Computed values

Crystal  Symmetry  Case  Functional  Remark  Result  experimental value
B2 ZrRu  -  -  AM05  -  N(E) within ~0.2 eV of E_F 0.303 states/eV per atom; average v_F 6.975 10⁵ m/s  -
B2 MgLa  -  +2% uniaxial strain along [001], other dimensions held  r2SCAN meta-GGA  -  N(E) within ~0.2 eV of E_F 1.045 states/eV per atom; average v_F 3.365 10⁵ m/s; intraband plasma frequency ω_p (isotropic average) 3.498 eV; free-carrier plasma energy in the ab plane 3.447 eV; c-axis Drude plasma frequency 3.598 eV; product of resistivity and electron mean free path, averaged over directions 16.14 10⁻¹⁶ Ω m²  -
ScAs  Fm-3m  on the lattice of ScSb  DFT (PBE)  -  N(E) within ~0.2 eV of E_F 0.135 states/eV per atom; intraband plasma frequency ω_p (isotropic average) 1.929 eV; product of resistivity and electron mean free path, averaged over directions 72.71 10⁻¹⁶ Ω m²  -
D022 TiAl3  -  +1.6% uniaxial strain along [001]  DFT (PBE)  -  N(E) within ~0.2 eV of E_F 0.421 states/eV per atom; average v_F 4.780 10⁵ m/s; elastic strain energy 2.425 meV per atom; σ (uniaxial, tension positive) 3.227 GPa  -
In2NP  R3m  -  DFT (PBE)  -  N(E) within ~0.2 eV of E_F 0.124 states/eV per atom  -
SrZn2Sb2  P-3m1  -  revTPSS  doubtful  N(E) within ~0.2 eV of E_F 0.034 states/eV per atom  -
Pt  Fm-3m  -  DFT-LDA  -  N(E) within ~0.2 eV of E_F 1.786 states/eV per atom; average v_F 4.321 10⁵ m/s; intraband plasma frequency ω_p (isotropic average) 8.892 eV; product of resistivity and electron mean free path, averaged over directions 3.433 10⁻¹⁶ Ω m²  plasma energy = 5.1 eV
Ag  Fm-3m  +0.75% biaxial strain in the (001) plane  r2SCAN meta-GGA  doubtful  N(E) within ~0.2 eV of E_F 0.259 states/eV per atom  -
AuPd2In  P3m1  -  PW91  -  N(E) within ~0.2 eV of E_F 0.514 states/eV per atom; average v_F 5.441 10⁵ m/s  -
B2 AuZn  Pm-3m  +0.5% uniaxial strain along [111]  DFT (PBEsol)  -  N(E) within ~0.2 eV of E_F 0.233 states/eV per atom; average v_F 15.19 10⁵ m/s; intraband plasma frequency ω_p (isotropic average) 9.496 eV; free-carrier plasma energy in the ab plane 9.480 eV; c-axis Drude plasma frequency 9.526 eV; product of resistivity and electron mean free path, averaged over directions 8.112 10⁻¹⁶ Ω m²  -
IrCuAl3  P3m1  -  DFT (PBEsol)  -  N(E) within ~0.2 eV of E_F 0.199 states/eV per atom; intraband plasma frequency ω_p (isotropic average) 5.105 eV; free-carrier plasma energy in the ab plane 5.563 eV; c-axis Drude plasma frequency 4.034 eV; product of resistivity and electron mean free path, averaged over directions 16.62 10⁻¹⁶ Ω m²; ρλ perpendicular to the c-axis 13.89 10⁻¹⁶ Ω m²  -
A15 Mo3Os  Pm-3n  -  DFT (PBE)  -  N(E) within ~0.2 eV of E_F 1.012 states/eV per atom  -